DFT results

interstitial O in amorphous InGaZnO4 of low density (4.75 g/cm³), charge 0, as a peroxide ion, with O bonded to Zn at 1.92 Å, In at 2.20 Å, and O bonded to In at 2.14 Å, In at 2.31 Å by DFT-r2SCAN (remark: a learned potential made the glass) → bond distance R_O–O 1.497 Å, highest harmonic wavenumber of the defect with the host atoms frozen 856 1/cm, average partial charge of that oxygen from Bader analysis -0.69 e